Simulation summary

## CrSnO2 (space group R-3m), neutral Cr vacancy, 28-atom cell
DFT (PBEsol) results
electronic density of states near the Fermi level (within about 0.4 eV): 0.318 states/eV per atom
spin polarization near the Fermi level: 65.93 %
total spin moment m_s of the cell: 15.49 μB
highest spin moment of any atom: 2.229 μB

## CrAl3 (space group P63/mmc), (0001) surface, 6.8 Å film
DFT (r2SCAN) results
total magnetic moment per atom: 0.84 μB per atom

## triclinic ordered NiBr0.5Cl1.5 (space group #1)
rVV10 results
remark: doubtful: it relaxed to a cell whose proportions differ from the given one's by over 8%
energy relative to the composition-weighted average of NiCl2 and NiBr2 in their P21/c forms: 2.052 meV atom⁻¹

## rhombohedral AuBa3Ca (space group #166), Hf_Ca defect, 1 of 7 replaced
DFT (PBEsol) results
electronic density of states near the Fermi level (within about 0.4 eV): 1.368 states/eV per atom

## monoclinic HfMo4Si4Zr3 (space group #6)
r²SCAN+SOC results
electronic density of states near the Fermi level (within about 0.4 eV): 0.427 states/eV per atom

## orthorhombic Al2As7Ga5 (space group #44), neutral Va_Ga defect (site 1 of 3), simulation box of 28 atoms
hybrid DFT (HSE06) results
remark: doubtful
theoretical largest energy gap near the Fermi level: 0.774 eV
total spin moment m_s of the cell: 0.250 μB
highest spin moment of any atom: 0.181 μB

## zircon-type scandium orthovanadate, W_V defect, 1 of 6 replaced
hybrid DFT (HSE06) results
remark: doubtful: it includes the strain energy of another functional's geometry
substitution energy E_sub: 3.26 eV

## orthorhombic CuRb2S4Ta (space group #70), neutral Ta_Cu defect, simulation box of 32 atoms
hybrid DFT (HSE06) results
theoretical largest energy gap near the Fermi level: 1.737 eV
theoretical HOMO-LUMO gap: 1.737 eV

## tetragonal PdTi (space group #123)
hybrid DFT (HSE06) results
electronic density of states near the Fermi level (within about 0.2 eV): 0.920 states/eV per atom
average Fermi velocity: 4.609 10⁵ m/s

## trigonal PtSeTe (space group #156)
r²SCAN+D3(BJ) results
a: 3.906 Å
c lattice constant: 25.59 Å

## monoclinic Pd10TaV (space group #12)
DFT (PBEsol) results
average volume per atom: 14.5 Å3/atom

## monoclinic BiCdClS2(100) slab (space group #12), 12.7 Å thick
PET-OMAD-S (machine-learned potential) results
specific surface energy: 0.43 J/m^2